| formula | space group | case | functional | remark | result |
|---|---|---|---|---|---|
| AgAlS2 | P3m1 | Co substituting for Ag, 1 in 9 | LDA | doubtful: it includes the strain energy of another functional's geometry | substitutional energy 1.5 eV |
| BaZn2O3 | Immm | - | MACE-MPA-0 (machine-learned potential) | - | K$_{0}$ 105 GPa |
| MgCd7Te8 | Fmm2 | neutral Te vacancy (site 1 of 4), 32-atom cell, from the pure elements | PBEsol | - | defect formation enthalpy ΔH$_{f}$ 2.6 eV |
| MnFe$_{2}$Pt | I4/mmm, No. 139 | (1 0 0) face, 5.4 Å thick film | HSE12s | not the ground state | calculated electronic band gap 0.0 eV |